With r2SCAN meta-GGA, we obtain for LaY15O24 (space group C2) a formation energy per atom of -3.9 eV per atom.
Calculations on Be on B's site in Na2BeB2O5 (space group C2/c) with r2SCAN with HSE06 band edges (remark: further charges may be stable) yield an unpaired-spin count for q = 0 of 1 and an unpaired-spin count for q = -1 of 0.00.
With r2SCAN with HSE06 band edges, we obtain for a substitutional N impurity at the Sb site (N_Sb) in PtFeTi2Sb2 (space group I-42d, #122) (in the growth regime where the defect forms most readily) a charge-state +2 formation energy (EF at the VB maximum) of 4.96 eV, a charge-state +1 formation energy (EF at the VB maximum) of 5.35 eV, a charge-state -1 formation energy (EF at the VB maximum) of 6.97 eV, a charge-state -3 formation energy (EF at the VB maximum) of 8.23 eV and a charge-state -4 formation energy (EF at the VB maximum) of 9.21 eV.
With r2SCAN with HSE06 band edges, we obtain for a Ba vacancy (V_Ba) in Ba6SrZrB6O18 (space group R-3, #148) (in the growth regime where the defect forms most readily) (remark: further charges may be stable) a charge-state 0 formation energy (EF at the VB maximum) of 4.15 eV, a charge-state -1 formation energy (EF at the VB maximum) of 4.33 eV and a charge-state -2 formation energy (EF at the VB maximum) of 6.23 eV.
Calculations on the O self-interstitial (O_i) in TaAlO4 (space group I41md, #109) with HSE06 hybrid DFT (remark: further charges may be stable) yield a (0/2-) defect level above the top of the valence band of 2.29 eV and a (0/2-) defect level below the bottom of the conduction band of 1.99 eV.
Calculations on the (100) surface of Mg2Cd3Se5 (space group I-4m2) (ending in Mg2Cd3Se5 over Mg2Cd3Se5, from the bulk band edges) with r2SCAN+rVV10 yield an E_vac − E_CBM of 4.4 eV.
Calculations on the (100) surface plane of ScYN2 (space group P4/mmm, #123) (outermost layer half a plane of YN, subsurface ScN, from the bulk band edges) with HSE06 hybrid DFT yield an E_vac − E_CBM of 2.2 eV.
With r2SCAN meta-GGA, we obtain for the (010) surface plane of Cs2TeO4 (space group Pnma, #62) (outermost layer O, subsurface Cs2TeO2, from the bulk band edges) an E_vac − E_CBM of 3.0 eV.
Calculations on a substitutional Li impurity at the Cd site (Li_Cd) in ordered Mg0.5Cd0.5Te (space group P3m1, #156) with r2SCAN+rVV10 with HSE06 band edges (remark: further charges may be stable) yield a 0–0 transition energy for electron capture starting from charge state 0 of 1.99 eV, a Franck-Condon shift dFC for capture of an electron by a center of charge 0 of 0.37 eV, a ⟨ħω⟩ (e⁻ capture, initial q = 0) of 25 meV, a lower limit of the Huang-Rhys parameter for electron capture at q = 0 of 14.7, a classical nonradiative multiphonon (NMP) barrier for electron capture in charge state 0 of 1.76 eV and a vertical emission energy for radiative electron capture by the 0 state of 1.62 eV.
Calculations on Hf vacancy in Hf3ZrO8 (space group P-1) (site 2i at 0.22 0.21 0.48) with r2SCAN with HSE06 band edges (remark: further charges may be stable) yield a (+/0) defect level above the top of the valence band of 0.78 eV, a (+/0) defect level below the bottom of the conduction band of 4.73 eV, a (0/3-) defect level above the top of the valence band of 1.83 eV, a (0/3-) defect level below the bottom of the conduction band of 3.68 eV, a (3-/4-) defect level above the top of the valence band of 1.95 eV and a (3-/4-) defect level below the bottom of the conduction band of 3.56 eV.
Calculations on the (110) surface plane of D011 Al3Ni (outermost layer NiAl, subsurface 2 Al) with r2SCAN meta-GGA yield a direction-averaged surface stress (tensile positive) of 1.8 N/m.
With r2SCAN+rVV10 with HSE06 band edges, we obtain for a substitutional Co impurity at the Sr site (Co_Sr) in ordered SrSe0.25S0.75 (space group C2/m, #12) (4i site at (0.37, 0, 0.13), under the growth conditions most favorable for the defect) (remark: further charges may be stable) a ΔHf (EF = E_VBM + Eg/2) of 1.74 eV.